DFT results

Pb2MnWO6 (C2/m, monoclinic) (↑↑↓ spin order) was studied in DFT (PBEsol) (remark: doubtful: the gap is so narrow that the bands may be crossed or inverted), where its calculated E_gap equals 0.10 eV.

Within DFT-LDA, La2Rh3Cd (R-3m) (on the lattice of La2Rh3Zn) is found to have an electronic DOS in a window of about ±0.2 eV centered on the Fermi energy of 0.506 states/eV per atom.

Mn3Al3SiGe2 (Amm2, orthorhombic) was studied in DFT-LDA (remark: doubtful: it includes the strain energy of another functional's geometry), where its energy relative to the Fmm2 ordering equals 0.065 meV per atom.

Ti7Te (Fm-3m) (at 9 GPa) was studied in SevenNet-0 (machine-learned potential), where its mean atomic volume equals 16.5 Å³/atom.